Calculated properties

We ran HSE06 on r²SCAN geometries on an In atom (bonded to 5 O; 3.52 Å from the defect) at interstitial H (charge -1; as H on metal; nearest metals Ga at 1.6 Å, Zn at 1.8 Å, Ga at 2.9 Å, In at 3.0 Å and Ga at 3.2 Å) in amorphous InGaZnO4 (a-InGaZnO4) (remark: such values missed their lab check, which had only other elements; a learned potential made the glass; usually not the lowest form at this charge) and found that its C_Q(¹¹⁵In) is 137 MHz.